RPBE//rev-vdW-DF2 gives atomic Cl adsorbed on Rh(211) precovered with 3.7 Cl per nm² (1.07 nm² cell) (remark: the same calculation in rev-vdW-DF2 missed its lab check on clean surfaces) an energy of adsorption (negative = exothermic) of -2.65 eV and a weakening of adsorption relative to the clean surface (positive if weaker) of 0.75 eV.

ωB97M-V//r2SCAN+rVV10 predicts that HF adsorbed on hydroxylated m-HfO<sub>2</sub>(-111), 2.3 terminal + 2.3 bridging OH nm⁻² (0.76 intact molecules per nm²) (remark: not checked against measurements; at best metastable, as a reacted form is lower in r2SCAN+rVV10) has an adsorption energy, defined as E(adsorbate/surface) − E(surface) − E(free adsorbate) of -0.69 eV.

RPBE-D3//r2SCAN+rVV10 predicts that RuCp2 adsorbed on bare bixbyite In2O3(111) (0.56 intact molecules per nm²) (remark: not checked against measurements) has an adsorption energy, defined as E(adsorbate/surface) − E(surface) − E(free adsorbate) of -0.87 eV.

rev-vdW-DF2 gives hexafluoroacetylacetone (enol) adsorbed on TiN(111), with a full layer of NH in the places of the next N (1.08 intact molecules per nm²) (remark: not checked against measurements; an idealized termination; a bond of the surface opens) an adsorption energy, defined as E(adsorbate/surface) − E(surface) − E(free adsorbate) of -0.58 eV.

RPA@PBEsol//r2SCAN+rVV10 predicts that AlCl3 on an initially clean (111) surface of Cu2O (adsorbed as the whole molecule, 0.81 per square nanometre) (remark: not checked against measurements; distant slab atoms move, so it may depend on the cell's size; counts from the monomer, though the vapour can be largely dimers; the surface is metastable, as it has a lower form) has an adsorption energy, defined as E(adsorbate/surface) − E(surface) − E(free adsorbate) of -3.37 eV.

HSE06-D3//r2SCAN+rVV10 predicts that SiMe3(NEt2) adsorbed on Si(100)-(2×1), with one Cl on each dimer atom (0.85 intact molecules per nm²) (remark: not checked against measurements; the gap nearly closes, so it's sensitive to the cell and method) has an adsorption energy, defined as E(adsorbate/surface) − E(surface) − E(free adsorbate) of -0.57 eV.

rev-vdW-DF2 predicts that SiBr<sub>2</sub>* on Si-terminated C54-TiSi<sub>2</sub>(111) precovered with 17.6 Si*/nm² (slab cell with a surface area of 1.36 nm²) (remark: this method missed its lab check on clean surfaces; the surface itself rearranges; the layer rearranges into a lower form than its reference; the layer has a lower arrangement that the search missed; the search may have missed a lower arrangement of the layer) has an energy of adsorption (negative = exothermic) of -2.97 eV.

HSE06-D3//r2SCAN+rVV10 gives N2 adsorbed on β-Si3N4(0001) with 6.0 NH2 and 6.0 NH per nm² (coverage 0.67 per nm², intact) (remark: not checked against measurements) an adsorption energy, defined as E(adsorbate/surface) − E(surface) − E(free adsorbate) of -0.14 eV.

rev-vdW-DF2//r2SCAN+rVV10 predicts that AlEt2Cl adsorbed on α-cristobalite SiO2(101) with 4.9 single silanols per nm² (0.61 intact molecules per nm²) (remark: the same calculation in r2SCAN+rVV10 missed its lab check; counts from the monomer, though the vapour can be largely dimers) has an adsorption energy, defined as E(adsorbate/surface) − E(surface) − E(free adsorbate) of -1.36 eV.

r2SCAN+rVV10 gives DMAC on Ge(110) with every top-layer Ge atom capped by one H (0.74 intact molecules per nm²) (remark: not checked against measurements; counts from the monomer, though the vapour can be largely dimers) an adsorption energy, defined as E(adsorbate/surface) − E(surface) − E(free adsorbate) of -0.55 eV.

r2SCAN+rVV10 predicts that SiMe3(OMe) adsorbed on bare α-MoO3(010) (0.77 intact molecules per nm²) (remark: not checked against measurements; at best metastable, as a reacted form is lower in r2SCAN+rVV10) has an adsorption energy, defined as E(adsorbate/surface) − E(surface) − E(free adsorbate) of -0.36 eV.

HSE06-D3//r2SCAN+rVV10 predicts that AlMe2Cl adsorbed on GaAs(100)-(2×2), ending in As-S pairs (0.78 intact molecules per nm²) (remark: not checked against measurements; counts from the monomer, though the vapour can be largely dimers) has an adsorption energy, defined as E(adsorbate/surface) − E(surface) − E(free adsorbate) of -1.45 eV.

rev-vdW-DF2//r2SCAN+rVV10 predicts that the SiH<sub>2</sub>I<sub>2</sub>/Si<sub>0.5</sub>Ge<sub>0.5</sub>(100) adsorption system, clean p(2×2) substrate with buckled dimers (0.82 intact molecules per nm²) (remark: the same calculation in r2SCAN+rVV10 missed its lab check; one random arrangement of the alloy; at best metastable, as a reacted form is lower in r2SCAN+rVV10) has an adsorption energy, defined as E(adsorbate/surface) − E(surface) − E(free adsorbate) of -0.72 eV.

rev-vdW-DF2 gives Sb(NMe2)3 adsorbed on bare Cu(111) (1.14 intact molecules per nm²) (remark: the same calculation in r2SCAN+rVV10 missed its lab check) an adsorption energy, defined as E(adsorbate/surface) − E(surface) − E(free adsorbate) of -1.61 eV.

r2SCAN+rVV10 gives H<sub>2</sub>O on AlN(0001) with 0.75 F per top Al atom (1.00 intact molecules per nm²) (remark: not checked against measurements; the slab has an unscreened polarization field; a bond of the surface opens) an adsorption energy, defined as E(adsorbate/surface) − E(surface) − E(free adsorbate) of -2.35 eV.

optB88-vdW//rev-vdW-DF2 gives Cu(hfac)2 adsorbed on Al-terminated θ-CuAl2(001) precovered with 1.1 hfac per nm² (1.83 nm² cell, hfac: hexafluoroacetylacetonate) (remark: the same calculation in rev-vdW-DF2 missed its lab check on clean surfaces; the surface itself rearranges; the layer rearranges into a higher form than its reference, and a lower one may exist) an energy of adsorption (negative = exothermic) of -6.36 eV.